We ran LDA on monoclinic Zr₄Co₄ZnAg (No. 12) (remark: doubtful: it includes the strain energy of another functional's geometry) and found that its mixing enthalpy with respect to Immm Zr₂Co₂Ag and Immm Zr₂Co₂Zn is -6.193 meV per atom.